Simulation summary

With r²SCAN+rVV10, we obtain for MgIn₃ (space group Pm-3m) a shear modulus G of 12 GPa and a modulus of elasticity of 33 GPa.

Calculations on LaY₂N₃ (space group P4/nmm) with r2SCAN yield a ρ_calc of 6.17 g/cm³, an E_hull (compound itself excluded from the hull) of 47 meV atom⁻¹ and a cohesive energy (E_coh) of 6.19 eV atom⁻¹.

Calculations on LaCuSb (space group P63/mmc) with r2SCAN yield a shear modulus G of 45 GPa and a modulus of elasticity of 112 GPa.

With r2SCAN, we obtain for Cd4Ti8N7 (space group P-3m1) a shear modulus G of 99 GPa and a modulus of elasticity of 246 GPa.

Calculations on a (20-1)-oriented surface of Rh₂IrS₄ (space group C2/m) with r²SCAN+rVV10 yield a surface energy of 0.6 J m-2.

Calculations on Cs₈Fe₈SnSi₁₅O₄₈ (space group P1) with r²SCAN+U yield a ρ_calc of 3.51 g/cm³ and an E_hull (compound itself excluded from the hull) of 20 meV atom⁻¹.

With the study of doping limits (r²SCAN, against HSE06's band edges), we obtain for Sr3GeO (space group Pnma) an E_pin(p-type) − E_VBM of -0.59 eV.

With r2SCAN, we obtain for AgPtF₆ (space group P-1) a ρ_calc of 6.35 g/cm³, an E_hull (compound itself excluded from the hull) of -75 meV atom⁻¹ and a cohesive energy (E_coh) of 3.20 eV atom⁻¹.

With r2SCAN, we obtain for K6FeSi8 (space group P-1) a net spin moment of 0.0 Bohr magnetons per atom.

Calculations on CsNiV₃O₉ (space group P-6c2) with HSE06 yield a calculated minimum direct energy gap of 3.93 eV.

With the study of doping limits (r²SCAN, against HSE06's band edges), we obtain for TiSi₂O₆ (space group Ibam) an E_pin(p-type) − E_VBM of 0.93 eV and an n-type pinning energy below the CBM of -0.48 eV.

Calculations on Ca₂NbO₄F (space group Pnma) (ion: O, by: vacancy, directions: 1) with a learned potential (on structures that it relaxed and DFT didn't) (remark: here with no correction for the supercell's size) yield an Em(V_O) along the lowest-barrier path (MLIP) of 0.54 eV.

With r2SCAN, we obtain for ZrTi₂N₃ (space group Fddd) (anion: N) a hydrolysis energy (forming NH₃) of -1.50 eV per H₂O.

Calculations on SrNi₄O₈ (space group R-3m) with r²SCAN+U yield a largest local moment of 1.68 μB, a magnetisation μ0M of 0.00 T and an energy advantage of parallel spin alignment over the best alternative arrangement of -3 meV per magnetic atom.

With r2SCAN, we obtain for AgZnF4 (space group Pc) a net spin moment of 0.0 Bohr magnetons per atom.

With r2SCAN, we obtain for a (01-15)-oriented surface of Zr₂Fe₃Ni (space group R-3m) a surface energy of 2.3 J m-2.